crystal  system  method  remark  result
surface reaction Al(N(CH3)2)2F(ads) → Al(N(CH3)2)2(ads) + F(ads) on aluminum-terminated γ-TiAl(110)  -  RPBE//rev-vdW-DF2  this method puts whole depositions too far uphill  reaction energy with each species adsorbed separately 0.43 eV
amorphous Si3N4 surface with 4.3 NH2 nm⁻² and 4.3 NH nm⁻²  reaction N-H* + SiMe2Cl2 → N-SiMe2Cl* + HCl (SiMe2Cl2 = dichlorodimethylsilane), 1.16 nm² surface unit cell  r2SCAN+rVV10  not checked against measurements; its edge-sharing tetrahedra may be unusually reactive; one patch of a glass that a learned potential made; other bonds change too; the adsorbed by-product has given its proton to another atom; the slab has a lower form  ΔE_rxn (separated reactants → adsorbed products) -1.25 eV; desorption energy of the gaseous by-product 1.05 eV
the reaction Ta(CH3O)2(NH)* → Ta(CH3O)2* + NH* on N-terminated ε-TaN(10-11)  -  rev-vdW-DF2  this method puts whole depositions too far uphill  reaction energy with each species adsorbed separately 0.42 eV
OH-terminated amorphous HfO2 (6.7 OH nm⁻²)  reaction O-H* + HfCp(NMe2)3 → O-Hf(C5H5)(NMe2)2* + HNMe2 (HfCp(NMe2)3 = (cyclopentadienyl)tris(dimethylamido)hafnium) at a full inhibitor layer of ethanethiol (bound by EtSH + OH* → C2H5S* + H2O; 3.3 per nm²), less one molecule per cell,, 1.19 nm² surface unit cell  r2SCAN+rVV10  not checked against measurements; one patch of a glass that a learned potential made  ΔE_rxn (separated reactants → separated products) -1.15 eV
HCOO* dissociation to HCO* + O* at the (0001) surface of ruthenium  -  RPBE//rev-vdW-DF2  not checked against measurements  reaction energy with each species adsorbed separately 0.13 eV
loss of one H atom from adsorbed C2H5 to the surface, forming CH3CH* and H*, on Al-terminated RuAl(100)  -  rev-vdW-DF2  not checked against measurements  reaction energy with each species adsorbed separately 0.83 eV
Nb(110) with 3.3 F per nm² on its terrace  etch step *NbF2 + *F → NbF3(g) (the Nb is an adatom, and takes F from the terrace), 1.23 nm² cell  rev-vdW-DF2//r2SCAN+rVV10  not checked against measurements; the open-shell product is less sure  overall reaction energy to the desorbed products 4.18 eV; product desorption energy 3.63 eV
surface reaction MoCl2(ads) + H(ads) → MoCl(ads) + HCl(ads) on Mo(321)  -  RPBE//rev-vdW-DF2  this method puts whole depositions too far uphill  reaction energy with each species adsorbed separately 2.31 eV
the reaction AlF3* → AlF2* + F* on Ir(111)  -  optB88-vdW//rev-vdW-DF2  this method puts whole depositions too far uphill  reaction energy with each species adsorbed separately 1.08 eV
reaction SiH2Cl* → SiH2* + Cl* on Ru/Si-terminated CsCl-type RuSi(110)  -  r2SCAN+rVV10//rev-vdW-DF2  not checked against measurements  reaction energy with each species adsorbed separately 0.76 eV
H loss from adsorbed cyclopentadienyl to give cyclo[CCHCHCHCH]* and H* on Si-terminated CoSi2(111)  -  optB88-vdW//rev-vdW-DF2  not checked against measurements  reaction energy with each species adsorbed separately -0.13 eV
AlH2(N(CH3)3)* → AlH2* + N(CH3)3* on Al/Co-terminated CoAl(110)  -  r2SCAN+rVV10//rev-vdW-DF2  this method puts whole depositions too far uphill; the slab's lower magnetic state isn't used  reaction energy with each species adsorbed separately 0.50 eV
clean GaAs (110)  reaction In(CH3)3(g) → In(CH3)2* + CH3* (dissociative adsorption; In(CH3)2 goes to the As atom and CH3 to the Ga atom) at two top atoms that surface each other across a trough (bare Ga and bare As), surface cell area 1.35 nm²  r2SCAN+rVV10  not checked against measurements  product energy referenced to the separated reactants -1.51 eV
reaction N2* → 2 N* on Co/Si-terminated CoSi(100) precovered with 9.4 SiCl per nm²  1.17 nm² surface supercell  rev-vdW-DF2  not checked against measurements  reaction energy with each species adsorbed separately 1.34 eV
surface reaction CH3OH(ads) + Cl(ads) → CH3O(ads) + HCl(ads) on Ni(111)  -  r2SCAN+rVV10//rev-vdW-DF2  not checked against measurements  reaction energy with each species adsorbed separately 1.14 eV
pristine α-Al2O3(0001)  etch step HCl(g) → Cl (on 1 Al) + H (on 1 O) (HCl splitting its H-Cl bond, starting over Al and O), surface unit cell of 1.37 nm²  r2SCAN+rVV10  not checked against measurements  energy of reaction, separated reactants to product -2.25 eV
surface reaction cyclo[CH(O)CH2CH2CHCHCH2CH2CH](ads) → cod(ads) + O(ads) on Rh(211)  cod: 1,5-cyclooctadiene  r2SCAN+rVV10//rev-vdW-DF2  not checked against measurements; the slab's lower magnetic state isn't used  reaction energy with each species adsorbed separately -0.75 eV
splitting of surface-bound C2H2 into surface-bound CHC and one hydrogen adatom on the nickel/silicon-terminated (010) face of NiSi (b the shortest axis, c the longest)  -  r2SCAN+rVV10//rev-vdW-DF2  not checked against measurements  reaction energy with each species adsorbed separately 0.63 eV
hydroxylated monoclinic ZrO2(-111), with 4.5 bridging OH per nm²  reaction O-[C4H12NSi]* + MoO2Cl2 → O-MoOCl2(O[C4H12NSi])* at a full inhibitor layer of bis(dimethylamino)dimethylsilane (bound by SiMe2(NMe2)2 + H* → SiC4H12N* + C2H7N; 2.3 per nm²), 1.33 nm² cell  HSE06-D3(BJ)//r2SCAN+rVV10  not checked against measurements; the reference layer relaxed to a lower form  ΔE_rxn (separated reactants → adsorbed products) 0.08 eV
loss of one H atom from adsorbed CH3NH2 to the surface, forming CH3NH* and H*, on Al-terminated Al3Ti(110)  -  r2SCAN+rVV10//rev-vdW-DF2  not checked against measurements  reaction energy with each species adsorbed separately -0.30 eV
clean rutile SnO2(110) surface  etch step CHF3(g) → CF2 (near the surface, with no covalent bond to it) + F (on 1 Sn) + H (on 1 O) (CHF3 breaking its C-F bond), 1.29 nm² supercell  r2SCAN+rVV10  not checked against measurements; sensitive to the slab's thickness; the product is barely a minimum  relative energy of the product (separated reactants = 0) -0.09 eV
reaction Ta(CH3)2* + H* → Ta(CH3)* + CH4* on Al-terminated Al3Ta(110)  -  optB88-vdW//rev-vdW-DF2  this method puts whole depositions too far uphill  reaction energy with each species adsorbed separately 0.00 eV
reaction cyclo[CH2CH2CH2CHCHCH]* → chd* + H* on Si-terminated C49-TiSi2(021) (axes a < c < b)  chd: 1,3-cyclohexadiene  RPBE//rev-vdW-DF2  not checked against measurements; the surface itself rearranges  reaction energy with each species adsorbed separately 0.11 eV
amorphous TiO2 with 4.1 OH per nm², carrying the product of Ru(dmbd)(CO)3 → Ru(dmbd)(CO)2* + CO  reaction Ru(dmbd)(CO)2* + H2 → Ru(dmbd)(CO)(H2)* + CO, 1.46 nm² cell  HSE06-D3(BJ)//r2SCAN+rVV10  not checked against measurements; one patch of a glass that a learned potential made  ΔE_rxn (separated reactants → adsorbed products) 1.12 eV; ΔE_rxn (separated reactants → separated products) 1.32 eV; desorption energy of the gaseous by-product 0.19 eV
C2* decomposition to 2 C* over HfN(100) with mixed Hf–N termination  -  optB88-vdW//rev-vdW-DF2  not checked against measurements; the program warned about an electronic state  reaction energy with each species adsorbed separately 1.54 eV
OH-terminated amorphous Ta2O5 (4.7 OH nm⁻²)  reaction [C2H5O]* + Ru(tmm)(CO)3 → [C2H5O]Ru(tmm)(CO)2* + CO (Ru(tmm)(CO)3 = tricarbonyl(trimethylenemethane)ruthenium) at a full inhibitor layer of ethanol (bound by EtOH + OH* → C2H5O* + H2O; 4.7 per nm²), 1.27 nm² surface unit cell  r2SCAN+rVV10  not checked against measurements; one patch of a glass that a learned potential made; the slab has a lower form  ΔE_rxn (separated reactants → separated products) 1.59 eV
the reaction SiH2I* → SiHI* + H* on Si-terminated tetragonal MoSi2(112)  -  r2SCAN+rVV10//rev-vdW-DF2  not checked against measurements  reaction energy with each species adsorbed separately -0.46 eV
CH2NCH* dissociation to CH2N* + CH* on TaSi2(10-12)-Si  -  rev-vdW-DF2  not checked against measurements; the surface itself rearranges  reaction energy with each species adsorbed separately -0.69 eV
Si36N22C28H54 model of a-SiCN:H at 39 at% H  reaction Si-C + H2O → Si-OH + H-C of one molecule with one Si-C bond, single site chosen for a low-energy transition state: bond length 1.92 Å, Si under attack with 2 N and 2 C neighbors, departing C with 1 H and 3 Si neighbors and angles to the bond of 93°, 102° and 146°  r2SCAN on r2SCAN+rVV10 geometries  the same calculation in r2SCAN+rVV10 missed its lab check on reaction energies; the glass is a bond-switching model  reaction energy ΔE referenced to the isolated molecule and the bare glass, negative if favorable -0.90 eV
OH-terminated amorphous SiO2 (4.1 OH nm⁻²)  reaction APTES → C9H22NO3Si* + H* (by N-H scission, opening one of the surface's Si-O bonds; APTES = (3-aminopropyl)triethoxysilane), 1.45 nm² surface unit cell  rev-vdW-DF2//r2SCAN+rVV10  not checked against measurements; one patch of a glass that a learned potential made; the slab has a lower form  ΔE_rxn (separated reactants → adsorbed products) -1.14 eV
bare TiN(100)  reaction Ru(EtCp)2 → C14H17Ru* + H* (by C-H scission, on the surface's metal atoms; Ru(EtCp)2 = bis(ethylcyclopentadienyl)ruthenium), 1.16 nm² cell  rev-vdW-DF2//r2SCAN+rVV10  not checked against measurements  annealed-surface reaction energy, separated reactants to adsorbed products -0.20 eV
Cu (111), bare  reaction RuO4 → RuO4* (between the inhibitors) at a full inhibitor layer of benzenethiol (bound by PhSH → C6H5S* + ½ H2; 5.4 per nm²), less one molecule per cell,, 1.48 nm² surface unit cell  optB88-vdW//r2SCAN+rVV10  not checked against measurements; the inhibitors move aside, over an unknown barrier  ΔE_rxn (separated reactants → adsorbed products) -1.83 eV